Simulation summary

Al$_5$Rh$_2$ in P6$_3$/mmc, No. 194 / OFR2 (remark: doubtful: it includes the strain energy of another functional's geometry) / formation energy -0.74 eV atom⁻¹